Computed values

[HSE06 ΔSCF on r2SCAN+rVV10 geometries] hydroxylated bixbyite In2O3(111) substrate with 3.4 × 10¹⁴ bridging OH groups/cm², surface In atom (bonded to 5 O, and to Cl of the adsorbate; 1.7 Å below the adsorbate-free surface's top heavy atom; one of 2 alike) beside reacted SiMe3Cl (split into C3H9Si (on O) and Cl (on In)), 0.56 nm⁻² coverage (remark: its lab check passed, but had no case like this; its calibration, in a metal, may not carry over; other products may be lower): In 3d5/2 core-level binding energy (CLBE, from the surface's pre-adsorption vacuum level, aligned to one measured peak) = 448.68 eV
[HSE06 ΔSCF on r2SCAN+rVV10 geometries] hydroxylated monoclinic ZrO2 (-111) facet with 4.5 μ-OH groups per nm², In atom (bonded to 3 C, and to O of the surface) of intact adsorbed InMe3, 0.75 nm⁻² coverage (remark: its lab check passed, but had no case like this; its calibration, in a metal, may not carry over; a bond of the surface opens): In 3d5/2 core-level binding energy (CLBE, from the surface's pre-adsorption vacuum level, aligned to one measured peak) = 448.49 eV
[r2SCAN ΔSCF on r2SCAN+rVV10 geometries] bare InP (110) substrate, surface In atom (bonded to 3 P, and to Cl of the adsorbate; 0.3 Å below the adsorbate-free surface's top heavy atom) beside reacted SiHCl3 (split into Cl2HSi (on P) and Cl (on In)), 0.68 nm⁻² coverage (remark: its lab check passed, but had no case like this; its calibration, in a metal, may not carry over; other products may be lower): In 3d5/2 core-level binding energy (CLBE, from the surface's pre-adsorption vacuum level, aligned to one measured peak) = 449.31 eV
[r2SCAN ΔSCF on r2SCAN+rVV10 geometries] TiN(111) with a complete O monolayer at the would-be N positions and 1/3 ML of H bound to O, In atom (in C2H6In; bonded to 2 C, and to 2 O of the surface) of the adsorbed product of the step O-H* + InMe3 → O-InMe2* + CH4, 1.08 nm⁻² coverage (remark: its lab check passed, but had no case like this; an idealized termination; its calibration, in a metal, may not carry over; the product may have lower forms): In 3d5/2 binding energy (referenced to the Fermi level, calibrated to one measured line) = 445.23 eV
[HSE06 ΔSCF on r2SCAN+rVV10 geometries] bare silicon (111) in the adatom and rest-atom (2×2) reconstruction, In atom (in CH3In; bonded to C, and to 2 Si of the surface) of reacted InMe3 (split into CH3In (on Si) and 2 × CH3 (on Si)), 0.65 nm⁻² coverage (remark: its lab check passed, but had no case like this; the real surface's full reconstruction is left out; its calibration, in a metal, may not carry over; other products may be lower): In 3d5/2 core-level binding energy (CLBE, from the surface's pre-adsorption vacuum level, aligned to one measured peak) = 448.58 eV
[HSE06 ΔSCF on r2SCAN+rVV10 geometries] H-terminated Ge(100)-(2×1) (one H per dimer atom), In atom (in C2H6In; bonded to 2 C, and to Ge of the surface) of reacted InMe3 (split into C2H6In (on Ge) and CH3 (on Ge)), 0.78 nm⁻² coverage (remark: its lab check passed, but had no case like this; its calibration, in a metal, may not carry over; other products may be lower): In 3d5/2 core-level binding energy (CLBE, from the surface's pre-adsorption vacuum level, aligned to one measured peak) = 449.29 eV